First-principles data

crystal & system & theory & remark & result \\
\hline
GaAs(110) whose top Ga and As atoms carry one OH and one H respectively & etch step *Ga + *AsH + HF(g) + NH3(g) → *Ga-F + *AsH-H + NH3(g) (HF splitting its H-F bond over Ga and AsH, with NH3 as the proton's relay), surface unit cell of 1.35 nm² & HSE06-D3(BJ)//r2SCAN+rVV10 & not checked against measurements; the surface is metastable, as it has a lower form & combined adsorption energy of the two reactant molecules before reaction (negative = exothermic) -1.47 eV \\
amorphous In-Ga-Zn oxide (In:Ga:Zn = 1:3:6) & O atom (bonded to 1 Ga and 3 Zn; 2.99 Å from the defect) at an O vacancy (charge 0; the missing O was bonded to 4 Zn; nearest metals Zn at 1.6 Å, Zn at 1.8 Å, Zn at 1.9 Å, Zn at 2.6 Å and Ga at 3.5 Å) & LAK on r2SCAN geometries & such values missed their lab check; a learned potential made the glass & C_Q(¹⁷O) 3.93 MHz \\
amorphous Ga2O3 & Ga atom (bonded to 4 O; 3.85 Å from the defect) at an O vacancy holding one H (charge +1; as H on metal; the missing O was bonded to 3 Ga; nearest metals Ga at 1.9 Å, Ga at 1.9 Å, Ga at 2.2 Å, Ga at 3.2 Å and Ga at 3.4 Å) & LAK on r2SCAN geometries & such values missed their lab check; a learned potential made the glass; the sign means little, as η is near 1 & C_Q(⁷¹Ga) -16.4 MHz \\
amorphous ternary oxide containing gallium and zinc in a mole ratio of 1 to 2 & Zn atom (bonded to 4 O; 3.43 Å from the defect) at an O vacancy holding one H (charge +1; as H on metal; the missing O was bonded to 1 Ga and 3 Zn; nearest metals Ga at 1.8 Å, Zn at 2.0 Å, Zn at 2.3 Å, Zn at 3.1 Å and Ga at 3.4 Å) & r²SCAN & not checked against measurements; a learned potential made the glass; includes a lasting rearrangement of the glass; without the cell's charged background, about 0.2 eV higher per unit of positive charge; with the core hole its sign may differ & Zn 1s binding energy shift in the initial-state approximation, relative to the Zn mean in the pristine film 0.20 eV; ΔE$_{B}$(Zn 1s, initial state) with respect to the same site in the defect-free cell 0.11 eV \\
diamond-cubic germanium & interstitial Ti (Ti$_\text{i}$), at the measured lattice, charge +1, spin 3/2, about Td symmetry, nucleus: Ge with 4 Ge at 2.45 Å, 6.33 Å from the atom with the most spin, mean of 24 alike & DD-PBE0 on HSE06 geometries & - & Voronoi spin population of the atom 0.005 electrons \\
elementary reaction SiH$_{3}$CH$_{3}$* → SiH$_{2}$CH$_{3}$* + H* on the Si-terminated (111) surface of C54-phase TiSi$_{2}$ at a preadsorbed Cl coverage of 10.3 nm⁻² & 1.36 nm² surface supercell & RPBE//rev-vdW-DF2 & the layer has a lower arrangement that the search missed; the barrier may be too high, as the path starts above the reactants' lowest state; the surface itself rearranges; counts from the reactant's rearranged layer; the top may be too high, as its layer is in a higher form than the reactant's; may include a further rebuilding of the surface; it binds differently on the clean surface; the clean surface's value is doubtful & E$_{TS}$(covered) − E$_{TS}$(clean), both relative to the gas phase 2.13 eV \\
clean m-HfO$_{2}$($\bar{1}$11) & O atom (in C12H10Co2O6; bonded to C, and to Hf of the surface; O-C 1.25 Å, O-surface Hf 2.14 Å) of reacted dicobalt hexacarbonyl tert-butylacetylene (rearranged), surface coverage 0.76 nm⁻² & r2SCAN ΔSCF on r2SCAN+rVV10 geometries & not checked against measurements; other products may be lower & initial-state part of the O 1s shift (relative to O bonded to C in gaseous CCTBA) -0.95 eV \\
α-cristobalite SiO$_{2}$(101) at a hydroxyl coverage of 4.9 nm⁻² (one OH per silanol Si) & reaction O-SiMeCl2* + NH3 → O-SiMeCl(NH2)* + HCl (co-reactant's ligand exchange; following O-H* + SiMeCl3 → O-SiMeCl2* + HCl; the grafted Si is bonded to one O of the surface), 1.63 nm² surface cell & transition-state theory on HSE06-D3(BJ)//r2SCAN+rVV10 with a ωB97M-V cluster correction & r2SCAN+rVV10 missed its lab check on barriers; the products lie above the transition state; this method's largest rise lies between other states & log10 surface reaction rate constant (s⁻¹, from the adsorbed state, 300 °C) 3.9; log10 surface reaction rate constant (s⁻¹, from the adsorbed state, 400 °C) 4.8 \\
amorphous indium gallium zinc oxide with an atomic ratio of In:Ga:Zn = 2:1:3 & O atom (bonded to 1 Ga and 3 Zn; 2.76 Å from the defect) at an O vacancy holding one H (charge -1; as H on metal; the missing O was bonded to 2 In and 1 Ga; nearest metals Ga at 2.0 Å, In at 2.4 Å, In at 2.4 Å, Zn at 3.1 Å and Ga at 3.1 Å) & r²SCAN & such values missed their lab check; a learned potential made the glass; it may ionize in a larger cell; metals trap two of the electrons, and in HSE06 such forms are almost never as stable as charge +1; includes a lasting rearrangement of the glass & C_Q(¹⁷O) -2.92 MHz; asymmetry parameter of the nuclear quadrupole interaction 0.85 \\
hydrogenated amorphous silicon carbide (a-SiC:H, 42 at.% H, Si$_{40}$C$_{44}$H$_{60}$ cell) & reaction Si-H + CH3OH → Si-OCH3 + H2 of one molecule with one Si-H bond, attacked Si[1H, 1C, 2Si] on a typical 1.48 Å bond, leaving H[1Si] & rev-vdW-DF2 on r2SCAN+rVV10 geometries & barely checked against measurements; the glass is a bond-switching model; probably about 0.2 eV too low, to judge by coupled cluster on molecules & TS energy (relative to the isolated molecule and bare glass) 2.54 eV; E$_{act}$ with respect to the molecule's most favorable state next to the bond 2.35 eV \\
gaseous AlEt & name: ethylaluminium & binary-encounter-Bethe (BEB) theory on G0W0 levels//ωB97X-D3(BJ) & not checked against measurements & peak position of the electron-impact ionization cross section 59 eV \\
AbbA BccB → AbbA CaaC sliding transition in GaSe-type Ga$_{2}$SSe bilayers with S faces at the interface (Se-Ga-Ga-S below, S-Ga-Ga-Se above) & stacking listed bottom to top, anions in uppercase & DFT-LDA & not checked against measurements & shear domain wall energy (Frenkel-Kontorova model) 0.752 eV/nm; energy per unit length of a tensile strain soliton (FK model) 1.218 eV/nm; tensile domain wall width (Frenkel-Kontorova model) 6.52 nm \\
Si on Ga's site near the interface of amorphous SiO2 on amorphous InGaZnO4 & 0.7 Å into the amorphous InGaZnO4 from interface 2, at a site bonded to 4 O, Fermi level at the VBM of amorphous InGaZnO4, against Si and α-Ga & HISS & one site in one model; a hybrid's energy for a metal is a doubtful reference; not checked against measurements & formation energy (q = +1) -5.09 eV \\
the aqueous cleavage of the Si-Si bond of SiH2(SiH3)-SiH3 (a cluster model of silicon) by F⁻ & 2 further explicit waters, etchant at 1 mol/L, associative path & PBE0-D3(BJ)/SMD//B3LYP-D4 & this method missed its lab check; no saddle was found, so a constrained structure stands in for it & G(TS2) − G(separated reactants) for the Si–Si bond-breaking step at 25 °C 94.9 kJ mol⁻¹ \\
isolated slab with 8 metal-atom layers built from bulk P42/nmc Hf$_{0.5}$Zr$_{0.5}$O$_{2}$ in the (100) orientation & orientation given in the axes of a 3.6 × 3.6 × 5.2 Å cell, Hf planes alternating with Zr planes, 4 H$_{2}$O per surface, in-plane cell area 37 Å² & LDA on r2SCAN+rVV10 geometries & the same calculation in r2SCAN+rVV10 missed its lab check; the bare film is only metastable; it may have no barrier to the lower form; only metastable & energy of adsorption on the initially bare film, per H$_{2}$O (negative when energetically favoured) -1.601 eV \\
w-aluminum nitride & Li–vacancy complex (Li$_\text{Al}$–V$_\text{N}$), charge 0, spin 1/2, about Cs symmetry, nucleus: N with 4 Al at 1.85 to 1.91 Å, 1.85 Å from the atom with the most spin, mean of 2 alike, the lower in isotropic coupling's size of 2 such & HSE & - & isotropic ¹⁴N hfcc 5.54 MHz; axial part b of the ¹⁴N hyperfine interaction (A∥ = a$_{iso}$ + 2b) 1.49 MHz; ¹⁴N nuclear quadrupole coupling constant 0.47 MHz; nuclear quadrupole coupling asymmetry η 0.20; Voronoi spin population of the atom 0.027 electrons; net s-electron spin within the atom's projector augmented-wave sphere 0.002 electrons \\